Calculated properties

We ran HSE06+D3 on AgAuAl2O4 (C2, No. 5) (remark: doubtful: it relaxed to a cell whose proportions differ from the given one's by over 8%) and found that its computed lowest direct band-gap energy E_dir is 3.209 eV.

When zirconium molybdate (P-3m1, No. 164) (-2% [11-20] uniaxial strain) is calculated with r2SCAN+rVV10 (remark: doubtful), the me* is 0.88 mₑ.

When P4Te3S3 (Cm) is calculated with HSE06+D3(BJ) (remark: doubtful: it includes the strain energy of another functional's geometry), the E_f is 0.07 eV/atom.

When weberite-type La3NbO7 (Pnma, No. 62) ((100)-plane biaxial strain: -2.4%) is calculated with DFT-PBEsol, the lowest ω_opt(Γ) (< 0 if imaginary) is 47.64 cm⁻¹, the direction-averaged optical dielectric constant is 5.123 and the directionally averaged long-wavelength refractive index is 2.263.

We ran WC on MnAu2Ag6 (P-1, No. 2) (-2% [100] uniaxial strain) and found that its computed bandgap is 0.00 eV.

When TaNb5C6 (R32, No. 155) ((0001)-plane biaxial strain: -0.5%) is calculated with DFT-r2SCAN, the DOS within ~0.4 eV of EF is 0.405 states/eV per atom, the E_strain is 1.169 meV/atom and the direction-averaged in-plane stress σip (positive for tension) is -2.760 GPa.

We ran Stillinger-Weber (force field) on Cd7HgSeTe7 (R3m, No. 160) and found that its bulk modulus B is 44 GPa.

When In3AlP2Sb2 (Pm) is calculated with LAK (remark: doubtful: it includes the strain energy of another functional's geometry), the E_f is -0.28 eV/atom.

We ran DFT-PBEsol on Heusler Co2MnGa (Fm-3m, No. 225) (-1.6% [110] uniaxial strain) and found that its mean atomic volume is 11.1 Å³ per atom.

When CuCNO (P63mc, No. 186) is calculated with DFT (LDA), the mean atomic volume is 11.1 Å³ per atom.

We ran GFN1-xTB (tight binding) on Al6As5Sb (P3m1, No. 156) and found that its lowest ω_opt(Γ) (< 0 if imaginary) is -29.14 cm⁻¹.

When Sn3Ge2Pb7 (P3m1, No. 156) is calculated with DFT-PBEsol, the DOS within ~0.4 eV of EF is 0.252 states/eV per atom.